According to MACE-MPA-0 (machine-learned potential), Fe$_3$PtZr$_8$ [C222, #21] has a shear modulus (VRH average) of 23.05 GPa, a polycrystalline Young's modulus (Hill) of 64.89 GPa, a Poisson's ratio (Hill) of 0.408, a speed of sound (longitudinal, polycrystalline) of 4.339 km s⁻¹, a polycrystalline shear wave velocity of 1.714 km s⁻¹ and a θ$_D$ from the mean sound velocity of 215.7 K.